[RPBE//rev-vdW-DF2] CH₂CNCH on Al/Ir-terminated IrAl(110) (remark: the same calculation in rev-vdW-DF2 missed its lab check): E_form (ref. CH₄(g), NH₃(g), H₂(g)) = 5.41 eV
[transition-state theory on ωB97M-V//r²SCAN+rVV10] a-HfO₂ slab with 6.7 surface OH per nm², reaction toluidine → toluidine* (which only swaps a proton with the surface; toluidine = p-toluidine), 10 Pa gas pressure, 1.19 nm² cell (remark: r2SCAN+rVV10 missed its lab check on sticking probabilities; one patch of a glass that a learned potential made; the step only swaps a proton, and leaves the molecule whole): Arrhenius activation energy of the surface reaction starting from the adsorbed state at 250 °C = 1.23 eV, log10[k(250 °C)/s⁻¹] for the adsorbed precursor state reacting = 1.3, log10 of the one-way (forward) rate per site in s⁻¹ at 250 °C, with no reverse reaction = 1.1
[HSE06-D3(BJ)//r²SCAN+rVV10 with a ωB97M-V cluster correction] silicon (100)-(2×1) with a single hydrogen on each dimer atom, etch step H2O2(g) → H2O (near the surface, with no covalent bond to it) + O (on the site's own Si and its neighbour Si), with the surface's Si-Si (the named bond) parted (the first reaction of H2O2 near the Si-Si dimer bond of (*O)(*Si)(*SiH)SiH; O inserted in one of its back bonds), cell area 1.18 nm² (remark: r2SCAN+rVV10 missed its lab check on barriers; another bond may react more easily): activation barrier relative to the adsorbed state = 1.15 eV, energy of the transition state relative to the isolated reactants = 0.82 eV, reverse activation barrier, E_a,rev = 6.75 eV, overall energy barrier (largest energy rise from any state to any later state) = 1.15 eV
[harmonic transition-state theory on optB88-vdW//rev-vdW-DF2] C–H bond cleavage in EtCpH* to give (EtCp)* and H* over Ru(101̄5), EtCpH: 1-ethylcyclopentadiene (remark: the same calculation in rev-vdW-DF2 missed its lab check on barriers): log10 of the forward rate constant in s⁻¹ at 200 °C = 8.1, log10 of the forward rate constant in s⁻¹ at 300 °C = 9.0, log10 of the forward rate constant in s⁻¹ at 400 °C = 9.7, log10 of the backward rate constant in site⁻¹ s⁻¹ at 300 °C and unit coverages = 4.7, log10 of the reactive sticking coefficient at 300 °C = 0.0
[r²SCAN ΔSCF on r²SCAN+rVV10 geometries] bare Ir(111) slab, Cl atom (in BCl2; bonded to B, and to Ir of the surface) of the adsorbed product of the step BCl3 → BCl2* + Cl*, 0.98 nm⁻² coverage (remark: not checked against measurements; the product may have lower forms): Cl 2p3/2 binding energy shift relative to Cl bonded to B in gas-phase BCl₃ (work function of the adsorbate-free surface added) = -2.71 eV, initial-state contribution to the Cl 2p3/2 core-level shift relative to Cl bonded to B in gas-phase BCl₃, with the work function of the adsorbate-free surface added = 0.64 eV, final-state relaxation contribution to the Cl 2p3/2 chemical shift from chlorine bonded to boron in the free BCl₃ molecule, vacuum-referenced by adding the adsorbate-free surface's work function = -3.35 eV
[r²SCAN+rVV10] OH-functionalized amorphous SiO₂ (4.1 groups/nm²), reaction O-H* + SiH3Me → O-SiH2Me* + H2 (first ligand exchange), simulation cell of area 1.45 nm² (remark: one patch of a glass that a learned potential made; charges from the smooth valence density): transition-state Bader charge of the reacting silicon atom = 2.77 e
[harmonic transition-state theory on RPBE//rev-vdW-DF2] W(CH₃)₆* fragmentation step giving W(CH₃)₅* + CH₃* on an W(110) slab: log10 of the backward rate constant in site⁻¹ s⁻¹ at 300 °C and unit coverages = -14.8, log10 of the reactive sticking coefficient at 300 °C = -8.6
[r²SCAN+rVV10//rev-vdW-DF2] the reaction TiI2* → TiI* + I* on Si-terminated C49-TiSi2(021) (axes a < c < b) (remark: this method puts whole depositions too far uphill): energy of reaction with all species adsorbed separately = -0.29 eV
[scalar-relativistic r²SCAN] isolated P⁰–Cd⁰ atom pair, lowest-lying state found, unrestricted orbitals: ⟨S²⟩ value at R = 0.25 Å = 0.75, ⟨S²⟩ value at R = 0.3 Å = 3.77, ⟨S²⟩ value at R = 0.35 Å = 0.75, ⟨S²⟩ value at R = 0.4 Å = 0.76, ⟨S²⟩ value at R = 0.45 Å = 0.75, ⟨S²⟩ value at R = 0.5 Å = 0.75
[hybrid DFT (HSE06)] N vacancy in a TiN(111)/monoclinic HfO₂(001)/TiN(111) stack, 3.5 Å into the electrode, measured from interface 1, bonded to 6×Ti, 6.3×10¹³/cm² (remark: one site in one model; only its sign was checked against measurements): ΔSBH for electrons (positive = increase in effective work function) = 0.00 eV
[DD-PBE0 on r²SCAN+rVV10 geometries] rutile cell of 8 TiO₂ formula units with 2 Ti replaced with Sc and 1 O atom removed, lowest-energy configuration found, (001) film under -2% biaxial strain, space group Imm2 (remark: not checked against measurements): calculated bandgap = 3.90 eV
[RPBE ΔSCF on r²SCAN+rVV10 geometries] bare CoSi2(111), ending in a Si-Co-Si trilayer, surface Si atom (bonded to 3 Co and 2 Si, and to Cl and W of the adsorbate; 0.1 Å above the adsorbate-free surface's top heavy atom) beside reacted WCl5 (split into Cl2W (on Co and Si), 2 × Cl (on Si) and Cl (on Co and Si)), coverage 0.91 per nm² (remark: its lab check passed, but had no case like this; other products may be lower): Si 2p3/2 BE (vs. E_F, one-point calibration to experiment) = 99.68 eV, XPS chemical shift of Si 2p3/2 from the substrate component = 0.19 eV
[HSE06 on r²SCAN geometries] amorphous In-Ga-Zn-O (In:Ga:Zn = 2:1:2), Ga atom (bonded to 5 O at 1.88 to 2.11 Å), defect-free quenched configuration #3 (remark: such values missed their lab check; a learned potential made the glass; the sign means little, as η is near 1): ⁷¹Ga QCC (C_Q) = -3.7 MHz
[LAK with a full core hole on r²SCAN geometries] amorphous InGaZnO₄ (a-InGaZnO₄), O atom (neighbours Ga at 1.87 Å (which has 4 O), Ga at 1.90 Å (4 O), In at 2.13 Å (5 O); 2.42 Å from the defect) at an O vacancy (charge +2; the missing O was bonded to 3 In and 1 Ga; nearest metals In at 2.2 Å, Ga at 2.4 Å, In at 2.4 Å, In at 2.6 Å and Ga at 3.4 Å) (remark: such values missed their lab check; a learned potential made the glass): chemical shift of the O K absorption edge onset vs. the same atom with the defect absent = 0.16 eV, E_centroid(with defect) − E_centroid(without defect) for the same atom's O K-edge absorption = -0.37 eV
[ωB97M-V//ωB97X-D3(BJ)] gaseous MoH(CO)4⁺, cation of: tetracarbonylhydridomolybdenum: spin multiplicity of the lowest electronic state = 1
[harmonic transition-state theory on rev-vdW-DF2] surface decomposition of CHNH₂* to CNH₂* + H* on the Al termination of RuAl(100) (remark: this method missed its lab check on barriers): log10 of the forward rate constant in s⁻¹ at 200 °C = 3.1, log10 of the forward rate constant in s⁻¹ at 300 °C = 4.9, log10 of the forward rate constant in s⁻¹ at 400 °C = 6.1, log10 of the backward rate constant in site⁻¹ s⁻¹ at 300 °C and unit coverages = 8.8
[harmonic transition-state theory on rev-vdW-DF2] surface reaction cyclo[CH(SiI₃)CHCHCHCH](ads) → cyclo[CH(SiI₂)CHCHCHCH](ads) + I(ads) on PtSi(011) (Si termination, b < a < c setting) (remark: this method missed its lab check on barriers): log10 of the forward rate constant in s⁻¹ at 200 °C = 7.0, log10 of the forward rate constant in s⁻¹ at 300 °C = 8.1, log10 of the forward rate constant in s⁻¹ at 400 °C = 8.8, log10 of the backward rate constant in site⁻¹ s⁻¹ at 300 °C and unit coverages = -2.7, log10 of the reactive sticking coefficient at 300 °C = 0.0
[r²SCAN+rVV10] m-ZrO₂ (1̄11) slab in vacuum (P21/c, 2 cation layers), in-plane lattice constants optimized, areas taken before relaxation, unpassivated (remark: not checked against measurements): ⟨d_bond⟩ in cation layer 1 from the surface (both faces averaged) = 2.111 angstrom
[DFT (r2SCAN)] amorphous In-Ga-O with In:Ga = 3:1, Ga atom (with a share of the trapped electrons; neighbours O at 1.86, 1.87 and 1.99 Å; nearest metal In at 2.79 Å; 1.6 Å from the defect) at an O vacancy (charge 0; the missing O was bonded to 3 In and 1 Ga; nearest metals Ga at 1.6 Å, In at 1.9 Å, In at 2.4 Å, In at 2.5 Å and In at 3.7 Å) (remark: a learned potential made the glass): number of s electrons gained within the atom's sphere on introducing the defect = 0.09
[r²SCAN+rVV10] non-crystalline MgAl₂O₄, reaction Al-O + H2O → Al-OH + H-O of one molecule with one Al-O bond, at one 1.75 Å bond picked for a low product, with the attacked Al bonded to 4 O, and the leaving O to 2 Al and 1 Mg at angles of 96° and 132° to the bond, in the product (remark: a learned potential made the glass; other bonds change too; the molecule falls apart with no barrier; the attacked bond doesn't fully break): Al–O distance (attacked atom to leaving atom) = 1.75 angstrom, distance between the attacked Al and the O of the molecule = 2.17 angstrom, interatomic distance between the reacting molecule's O and the migrating H = 2.90 angstrom, r(leaving O···transferred H) = 0.99 angstrom
[PBEsol + non-self-consistent spin-orbit coupling on rescaled r²SCAN geometries] Ta (space group Im-3m), free-standing 0.65 nm diameter [100] nanowire, 6 atoms per repeat: N(E_F) = 1.51 states/(eV atom)
[r²SCAN+rVV10] short-circuited metal-ferroelectric-metal capacitor of P4mm BaTiO₃(001) with VO₂-terminated SrVO₃(001) as the metal, 17 cation planes thick, ending in BaO, cubic perovskite SrVO3 strained to fit the film, abrupt single-domain model, at the interface that the polarization points away from (remark: not checked against measurements): areal density of O(film)–V(electrode) contacts = 6.4 per nm², minimum d(O–V) across the interface (film O, electrode V) = 1.86 angstrom, average contact length d_avg from oxygen in the film to vanadium in the electrode = 1.86 angstrom, areal density of Ba(film)–O(electrode) contacts = 25.4 per nm², minimum d(Ba–O) across the interface (film Ba, electrode O) = 2.84 angstrom, average contact length d_avg from barium in the film to oxygen in the electrode = 2.84 angstrom
[harmonic transition-state theory on r²SCAN+rVV10//rev-vdW-DF2] *Al(C₂H₅)(CH₃O) → *Al(CH₃O) + *C₂H₅ on the Al-terminated (110) facet of Al₃Ta (remark: the same calculation in rev-vdW-DF2 missed its lab check on barriers): log10 of the forward rate constant in s⁻¹ at 200 °C = 1.4, log10 of the forward rate constant in s⁻¹ at 300 °C = 3.3, log10 of the forward rate constant in s⁻¹ at 400 °C = 4.6, log10 of the backward rate constant in site⁻¹ s⁻¹ at 300 °C and unit coverages = 12.3
[r²SCAN+rVV10] wurtzite AlN with Ca on 8.33% of the cation sites and Si on 8.33% of the cation sites, (0001) film at 0% biaxial strain, one quasi-random Al40Ca4Si4N48 cell (remark: this method missed its lab check): ε_∞ perpendicular to c = 4.35, electronic dielectric constant along [0001] = 4.52
[r²SCAN+rVV10] tetragonal (P42/nmc) phase of Hf₀.₅Zr₀.₅O₂ doped with Cd on 3.12% of cation sites, with 1.56% of the O sites vacant for charge compensation, no applied stress, one SQS realization with cell contents Zr₁₆Hf₁₅CdO₆₃ (remark: not checked against measurements): B_H = 184 GPa, isotropic aggregate shear modulus, (G_V + G_R)/2 = 65 GPa
[r²SCAN-D4//ωB97X-D3(BJ)] polar dissociation of an isolated CH₂ClI molecule to CH₂Cl⁺ and I⁻ by electron impact (remark: not checked against measurements): thermochemical threshold E_th(0 K) = 7.87 eV
[LAK + Boltzmann transport with a constant relaxation time] hexagonal SrIn₃ (space group #194), r²SCAN geometry (remark: the same calculation in r2SCAN missed its lab check on Hall coefficients for a constant mean free path): ordinary low-field Hall coefficient R_H for B ∥ a at 295 K (negative for electrons) = 0.255 ×10⁻¹⁰ m³/C, ordinary weak-field Hall coefficient at 295 K with the field along the c axis (negative for electron-like carriers) = 6.07 ×10⁻¹⁰ m³/C, orientationally averaged weak-field ordinary Hall coefficient at 295 K = 2.19 ×10⁻¹⁰ m³/C
[DFT (PBEsol)] tetragonal (P42/nmc) phase of Hf₀.₅Zr₀.₅O₂ doped with Sc on 12.5% of cation sites, with 3.12% of the O sites vacant for charge compensation, no applied stress, one SQS realization with cell contents Hf₁₄Zr₁₄Sc₄O₆₂ (remark: the same calculation in r2SCAN+rVV10 missed its lab check): ⟨ε^S⟩, static relative permittivity = 44.0, lowest principal static dielectric constant at constant strain = 21.6, intermediate principal value of the clamped static dielectric tensor = 51.1, largest principal static ε_r at constant strain = 59.3
[ωB97M-V/SMD//B3LYP-D4] second intermediate in the aqueous cleavage of the Ge-Si bond of Ge(SiH3)(OH)2-SiH3 (a cluster model of SiGe) by water, 3 further explicit waters, in pure water, associative path; at this point: with the bond broken and a new group on the center: net atomic charge of the germanium centre from intrinsic atomic orbitals = 1.31 e, partial charge on the leaving silicon from intrinsic atomic orbital analysis = -0.27 e
[ωB97M-V//ωB97X-D3(BJ)] gaseous Ni(CO)(N2), name: carbonyl(dinitrogen)nickel (remark: not checked against measurements; the double hybrid and the other functionals disagree): EA_v = 0.08 eV, adiabatic electron affinity = 0.27 eV, E(neutral) − E(anion) at the anion's equilibrium geometry = 0.48 eV
[r²SCAN+rVV10 on rescaled PBEsol geometries] cubic Cu (space group #225), H atom adsorption on the (111) surface, vicinal (332) face without reconstruction, 11.7 Å terraces separated by close-packed B ledges (triangular microfacets), one H per 7.6 Å of ledge, occupying an hcp hollow at the centre of the terrace and bonding to 3 terrace Cu (remark: not checked against measurements; sensitive to the k-mesh): energy relative to the most stable terrace site = 0.01 eV
[r²SCAN-D4/SMD//B3LYP-D4] aqueous reaction Si(OH)₃-NHSi(OH)₃ + F⁻ (Si–N cleavage, SiN_x cluster model), 3 additional explicit H₂O, etchant at 1 mol L⁻¹, associative reaction path (remark: this method missed its lab check): Gibbs free energy change from the separated reactants to the product complex at 25 °C = -33.3 kJ/mol